Calculated properties

Q: What does r²SCAN give for MgPtAu2 intermetallic in P4/mmm?
A: The field gradient Vzz (Mg) is 0.71 ×10²¹ V/m², the field gradient's asymmetry (Mg) is 0.00, the quadrupole coupling size (Mg) is 3.40 MHz and the highest NQR line (Mg) is 1.02 MHz.